compound	symmetry	functional	remark	result
orthorhombic Zn4In intermetallic	Cmcm	r²SCAN	-	Zn 3d PDOS at EF (states/eV/Zn atom) 0.008; In 5s PDOS at EF (states/eV/In atom) 0.11; In 5p PDOS at EF (states/eV/In atom) 0.36
cubic Ac2ScGaO6 (actinium scandium gallium oxide)	Fm-3m	r²SCAN	-	ΔE_hull 18 meV/atom; cohesive energy of the solid 6.47 eV per atom; crystallographic density Dx 8.52 g/cm3; heat of formation with spin-orbit effects included -3.369 eV per atom
Cr2PdAu6	C2/m	r²SCAN	-	Cr 3d orbital occupancy per atom 5.0; occupied Cr 3d band centre relative to EF -1.52 eV; Pd 4d orbital occupancy per atom 9.4; occupied Pd 4d band centre relative to EF -2.62 eV; Au 5d orbital occupancy per atom 9.7; occupied Au 5d band centre relative to EF -4.54 eV
monoclinic Cu2GaS2Se	Cc	r²SCAN	-	occupied Se 4p band centre relative to EF -3.36 eV; S 3p orbital occupancy per atom 4.8; occupied S 3p band centre relative to EF -3.75 eV
Bi4Ir6O19	I23	r²SCAN	-	Bi 6s PDOS at EF (states/eV/Bi atom) 0.018; Bi 6p PDOS at EF (states/eV/Bi atom) 0.090; Ir 5d PDOS at EF (states/eV/Ir atom) 0.58; O 2p PDOS at EF (states/eV/O atom) 0.11
Mg3PdAl3Sn2	P-62m	r²SCAN	-	volume per atom 20.0 Å^3/atom
triclinic La5Y11O24 (lanthanum yttrium oxide)	P1	HSE	-	computed direct band gap 5.23 eV; bandgap calculated with spin–orbit coupling (SOC) 5.07 eV
rhombohedral EuAmO4 (europium americium oxide)	R-3m	r²SCAN	One compound that might be among its lowest competing phases, Eu5Am5O19 (structure by analogy, space group P1, with 29 atoms in its primitive cell), went uncalculated, so the energy above the hull may be too low	ΔE_hull 0.0 meV/atom
monoclinic NaGa2PaBr8 (sodium gallium protactinium bromide)	P2/m	HSE	-	computed direct band gap 1.54 eV; bandgap calculated with spin–orbit coupling (SOC) 1.33 eV; computed direct band gap with SOC 1.35 eV
monoclinic K2Sc2NpSe6 (potassium scandium neptunium selenide)	C2/m	r2SCAN+rVV10	-	electron effective mass along [010] 1.9 m0; electron effective mass along the a axis 4.0 m0
orthorhombic Ba8Ag2In3 intermetallic	Cmmm	r²SCAN	-	net magnetic moment μ 0.13 μB per atom
triclinic C11H12AgBrN2	P-1	r2SCAN+rVV10	-	valence-band separation Ev1 − Ev2 0.75 eV